optB88-vdW//r2SCAN+rVV10 predicts that methoxo(methyl)bis(methylcyclopentadienyl)hafnium adsorbed on a-SiO2 with a Si-CH3 coverage of 4.1 nm⁻² (1.45 nm² cell) (remark: not checked against measurements; one patch of a glass that a learned potential made; the slab may have a lower form) has a molecular adsorption energy (negative if bound) of -0.97 eV. r2SCAN+rVV10 gives bis(cyclopentadienyl)cobalt adsorbed on bare W(110) (1.13 nm² cell) (remark: the adsorbed molecule has a nearly broken bond) a molecular adsorption energy (negative if bound) of -4.17 eV. r2SCAN+rVV10 predicts that tetrakis(tert-butoxo)hafnium adsorbed on a full inhibitor layer of aniline (bound by aniline + OH* → C6H6N* + H2O; 4.2 per nm²), less one molecule per cell, on OH-terminated amorphous HfO2 (6.7 OH nm⁻²) (1.19 nm² cell) (remark: not checked against measurements; crowded by its periodic images; one patch of a glass that a learned potential made) has a molecular adsorption energy (negative if bound) of -1.16 eV. optB88-vdW//r2SCAN+rVV10 gives MoCl5 adsorbed on a full inhibitor layer of methanesulfonic acid (bound by MeSO3H + OH* → CH3SO3* + H2O; 3.6 per nm²) on amorphous Al2O3 with 7.2 OH per nm² (1.11 nm² cell) (remark: not checked against measurements; one patch of a glass that a learned potential made; the slab has a lower form) a molecular adsorption energy (negative if bound) of -1.15 eV.